{"formula": "4H-SiC", "case": "vanadium at the carbon position, 4H polytype, quasi-cubic (k) C site, charge +3, V relaxed off the site, like an interstitial beside a vacancy", "xc": "r²SCAN + T-matrix", "remark": "not checked against measurements; the defect's scattering is probably a little low; a weak resonance can come from the cell's size", "resonant frequency of phonon–defect scattering [THz]": 4.5}